Simulation summary

monoclinic calcium nickel oxide Ca2Ni3O8(1 1 0) surface [C2/m], film thickness 15.0 Å by HSEsol → calculated energy gap 2.01 eV
Ti9Al3CN2 [P-3m1] by DFT (PBEsol) → calculated energy gap 0.00 eV
Sr2HgGe [Fm-3m], (110) surface, 10.9 Å film by HSE06 hybrid DFT → calculated energy gap 0.26 eV
monoclinic scandium bismuth selenide ScBi3Se6 [P21/m] by DFT-LDA → calculated energy gap 0.61 eV